Within HSEsol, HgCs2O2 (I4/mmm, #139) ((001) biaxial strain, ε∥ = -2%) is found to have a calculated largest energy gap near the Fermi level of 3.365 eV and a calculated HOMO-LUMO energy gap ΔEHL of 3.365 eV.
A neutral Ta-on-Nb antisite in Ag2TaNbO6 (R-3) (40-atom cell) was studied in HSE06@PBE, where its calculated largest energy gap near the Fermi level equals 3.463 eV and its calculated HOMO-LUMO energy gap ΔEHL equals 3.463 eV.